| crystal | symmetry | case | functional | remark | mean energy to give off all its BF3 as a solid [eV per formula unit] |
|---|---|---|---|---|---|
| Sn₂BF₇ | C2/m | species: BF3, start: crystal | r²SCAN+rVV10 | the crystal is unstable | 0.56 |